## amorphous Si3N4 with 4.3 NH2 and 4.3 NH per nm², reaction N-H* + Ru(dmpd)2 → N-Ru(dmpd)* + Hdmpd (Ru(dmpd)2 = bis(2,4-dimethylpentadienyl)ruthenium) at a full inhibitor layer of acetylacetone (enol) (bound by Hacac + NH2* → C5H7O2* + NH3; 3.4 per nm²), 1.16 nm² cell
r2SCAN+rVV10 results
remark: not checked against measurements; from a constrained structure, not a true saddle; its edge-sharing tetrahedra may be unusually reactive; one patch of a glass that a learned potential made; the slab has a lower form
TS energy relative to separated reactants: 9.03 eV
reaction barrier from the adsorbed state: 9.71 eV
ΔE‡ shift of the TS level by the inhibitor (inhibited − uninhibited, best site on each): 8.74 eV

## a rearranged form of α-cristobalite SiO2(101) with NH2, after replacing 0.6 NH2 per nm² by Cl, 1.63 nm² cell
HSE06//r2SCAN+rVV10 results
remark: the surface is metastable, as it has a lower form
shift of the vacuum level from the unmodified surface, relative to the potential deep in the slab: 0.28 eV

## polar orthorhombic (Pca21) HfO2 with Sr on 3.12% of the cation sites and compensating vacancies on 1.56% of the O sites, stress-free, one quasi-random Hf31SrO63 cell
DFT (r2SCAN) results
mean static dielectric constant at fixed strain: 21.8
static dielectric constant along the long a axis at fixed strain: 19.5
constant-strain static dielectric constant, b-axis component: 23.1
low-frequency dielectric constant along [001], the polar axis, at constant strain: 22.7

## Rh_Ti substitutional defect in amorphous TiB2, mean over sites
RPBE on r2SCAN geometries results
remark: not checked against measurements; a learned potential made the glass; some hops differ from the host atom's; sites were chosen for an easy hop of the host's atom
dopant–vacancy pair binding energy, adjacent Ti vacancy, positive if attractive: 0.00 eV
ΔQ relative to Ti self-diffusion (ΔEm − Eb, vacancy mechanism, Eb > 0 for attraction): -0.42 eV